Calculated properties

Formula  Symmetry  Functional  Remark  Magnetic moment per atom [Bohr magnetons per atom]
ordered Na2Ba0.75Sr0.25MgP2O8  P-3  r2SCAN meta-GGA  -  0.00
Zr4Zn2N  Fd-3m  r2SCAN meta-GGA  -  0.00
CaMgAl2Sn2N6  Cm  HSE06 hybrid DFT  -  0.00
LaMnBi2  P4/nmm  r2SCAN meta-GGA  the magnetic order is undecided  0.00
Cu2Ti4O9  C2/m  r2SCAN meta-GGA  -  0.00
ordered Cs0.5Rb0.5PS3  Pmmn  r2SCAN meta-GGA  -  0.00
CaTi2Nb4N10  P21/m  r2SCAN meta-GGA  -  0.00
Sr6Ag3Te8  R-3m  r2SCAN meta-GGA  -  0.00
FeGaCrO4  P4122  r2SCAN meta-GGA  the magnetic order is undecided  0.14
AlIrBr6  C2  r2SCAN+rVV10  -  0.00
Cs2LiAlAs2  Ibam  r2SCAN meta-GGA  -  0.00
K4MgWN4  I222  r2SCAN meta-GGA  -  0.00
Na2La2Th5  P-3m1  r2SCAN+rVV10  -  0.00
Fe7Al3B8  P6/mmm  r2SCAN meta-GGA  -  0.63
LaNb2O6  C2/m  r2SCAN meta-GGA  -  0.00
CsLi2Sb  R-3m  r2SCAN+rVV10  -  0.00
TlS2  I4/mcm  r2SCAN+rVV10  -  0.00
La2Pd4Zn3  Cmce  r2SCAN meta-GGA  -  0.00
CsZn4Al5Te12  P1  r2SCAN+rVV10  -  0.00
Ba3In2O6  R-3c  r2SCAN meta-GGA  -  0.00
Hf3TaSi6As2  P-1  OFR2  -  0.00
BaSc2OTe2  P4/mmm  r2SCAN meta-GGA  the magnetic order is undecided  0.00
WRe4C3  P63/mmc  r2SCAN meta-GGA  -  0.00
K2AgAl13Te20  P1  r2SCAN+rVV10  -  0.00
Mg6VO8  I4/mmm  r2SCAN+U  -  0.00
K2MgSn  P63/m  r2SCAN meta-GGA  the magnetic order is undecided  0.03
sodium bismuthate(V)  P-31c  HSE06 hybrid DFT  -  0.00
delafossite silver aluminum oxide  R-3m  r2SCAN+rVV10  -  0.00
HfZrTiSi4SbSe  Cmcm  r2SCAN meta-GGA  -  0.00
BeSi12N16  P1  r2SCAN meta-GGA  -  0.00
AgCuHgGeS4  I-4  HSE06 hybrid DFT  -  0.00
LaLuS3  Pnma  r2SCAN+rVV10  -  0.00